With PBEsol, we obtain for Se substituting for S in Sc4InS2 in P21/m (1 in 8) a density of states within about 0.4 eV of the Fermi energy of 0.642 states/eV per atom.
Calculations on orthorhombic Al<sub>4</sub>Ti<sub>7</sub>NaN<sub>4</sub> in Aem2 (pair in the far arrangement) with LDA yield a density of states within about 0.4 eV of the Fermi energy of 0.431 states/eV per atom.
Calculations on rhombohedral TlLaSSe (11-20) in R3m (thickness t = 6.4 Å) with r2SCAN yield a VBM depth below vacuum of 4.34 eV.
Calculations on CdTiTeO6 in P312 with HSEsol yield a calculated E<sub>g</sub> (direct) of 4.293 eV.
With r2SCAN, we obtain for neutral V_Au in KAu₂PSe₄ in I222, #23 (periodic cell with 32 atoms) a maximum host-atom displacement of 0.203 angstrom.
Calculations on Cd substituting for Na in NaMgSb in P4/nmm (25% Cd) with r2SCAN yield a calculated E<sub>LUMO</sub> − E<sub>HOMO</sub> of 0.000 eV.
With r2SCAN+D3(BJ), we obtain for Ba substituting for K (next to 4 F and 2 H) in K2HF in P4/mmm (1 in 16) an energy of substitution of 1.00 eV.
With PBEsol+DMFT, we obtain for a neutral vacancy on the potassium sublattice (v<sub>K</sub>) in trigonal V<sub>2</sub>MnBaK<sub>2</sub>O<sub>8</sub> in P-3m1 (supercell of 28 atoms) a long-time d-shell moment in the paramagnet (maximum over sites) of 4.801 μ_B and a highest instantaneous on-site magnetic moment of the d electrons of 4.823 μ_B.
Calculations on orthorhombic Ag<sub>2</sub>SiSeTe<sub>2</sub> in Cmc2<sub>1</sub> with PBEsol yield a calculated electronic band gap of 0.22 eV.
Calculations on a neutral Al-on-As antisite (site 3 of 7) in InGa3Al3As7 in R3m (42-atom cell) with TASK (remark: doubtful: the moment doesn't fit the electron count, so bands are partly filled on this k-mesh) yield a net spin magnetization integrated over the cell of 1.748 μ_B and a maximum local spin moment of 0.174 μ_B.
Calculations on orthorhombic BiAuCs<sub>2</sub> in Cmcm with r2SCAN yield a lattice parameter along the a axis of 11.93 angstrom, a unit cell dimension b of 8.015 angstrom, a length of lattice vector c of 7.478 angstrom, a ρ of 6.239 g/cm3, a mean NN distance of 3.208 angstrom and a mean Au–neighbor distance (2 nearest neighbors) of 2.750 angstrom.
Calculations on rhombohedral ZrBaO<sub>3</sub> (10-10) in R-3c (thickness t = 6.8 Å) with r2SCAN+D3(BJ) yield a surface energy σ of 1.56 J/m^2.
With EV93, we obtain for a free-standing 2D crystal of monoclinic CuGeO<sub>3</sub> in C2/m (1 monolayer) (remark: not the ground state) a net magnetic moment μ of 0.20 μ_B/atom.
Calculations on monoclinic AlAuS<sub>2</sub> (110) in P2/c (thickness t = 6.3 Å) with HSE06 yield a surface energy σ of 0.23 J/m^2.
With PBEsol, we obtain for a substitutional lead impurity at the rhodium site (Pb<sub>Rh</sub>) in rhombohedral RhBO<sub>3</sub> in R-3c (1 out of 8) an energy of substitution of 0.77 eV.
Calculations on rhombohedral Cu<sub>3</sub>PtCo<sub>3</sub> in R3m with r2SCAN yield a density of states within about 0.2 eV of the Fermi energy of 0.657 states/eV per atom, a spin polarisation in the vicinity of the Fermi level of -56.08 % and a maximum local spin moment of 2.043 μ_B.
Calculations on monoclinic ordered Cd<sub>0.5</sub>Mg<sub>0.5</sub>S<sub>0.25</sub>Te<sub>0.75</sub> in Cm with PET-OMat-S (machine-learned potential) yield an atomic volume of 32.4 Å³/atom.
Calculations on a neutral vacancy on the niobium sublattice (V<sub>Nb</sub>) (8-fold site) in monoclinic Nb<sub>2</sub>Te<sub>3</sub> in P2<sub>1</sub>/m (supercell of 30 atoms) with PBEsol (remark: doubtful: it relaxed to a cell whose proportions differ from the given one's by over 8%) yield a density of states within about 0.4 eV of the Fermi energy of 0.537 states/eV per atom.
With PBEsol, we obtain for tetragonal Ni<sub>5</sub>Pt (110) in P4/mmm (thickness t = 3.6 Å) a density of states within about 0.2 eV of the Fermi energy of 1.708 states/eV per atom, a spin polarisation in the vicinity of the Fermi level of -72.68 % and a maximum local spin moment of 0.778 μ_B.
With LDA, we obtain for a substitutional tellurium impurity at the selenium site (Te<sub>Se</sub>) (next to 3 Cd and 1 Zn) in trigonal ZnCd<sub>2</sub>Se<sub>3</sub> in P31m (1 out of 18) (remark: doubtful: it includes the strain energy of another functional's geometry) an energy of substitution of 0.64 eV.
Calculations on a neutral boron interstitial defect (B<sub>i</sub>) in trigonal Al<sub>8</sub>YCa<sub>3</sub> in P3m1 (supercell of 36 atoms) with AM05 yield a density of states within about 0.4 eV of the Fermi energy of 0.479 states/eV per atom.
Calculations on a neutral vacancy on the zinc sublattice (V<sub>Zn</sub>) in tetragonal SnZn<sub>2</sub>Pt<sub>9</sub> in P4/mmm (supercell of 24 atoms) with r2SCAN yield an average outward breathing displacement of the defect's nearest neighbours of -0.021 angstrom and a maximum host-atom displacement of 0.039 angstrom.
With r2SCAN, we obtain for a substitutional titanium impurity at the zirconium site (Ti<sub>Zr</sub>) (site 1 of 2) in tetragonal ordered Hf<sub>0.2</sub>Zr<sub>0.8</sub>N in I4/mmm (with 25% titanium) a density of states within about 0.4 eV of the Fermi energy of 0.356 states/eV per atom.
Calculations on a neutral hydrogen interstitial defect (H<sub>i</sub>) in hexagonal AlHf<sub>4</sub>C<sub>3</sub> in P6<sub>3</sub>/mmc (48-atom supercell, elemental reference states) with r2SCAN yield a defect formation energy of -0.40 eV.